Calculated properties

Compound & System & Functional & Remark & Eem for electron capture at q = +3 (vertical, if radiative) [eV] \\
\hline
m-HfO2 & rhodium at an interstitial site, net spin 0 μB at charge +3 and 1 μB at charge +2 & hybrid DFT (HSE06) & a lower electronic state was found; such energies were too low in their lab check & 2.15 \\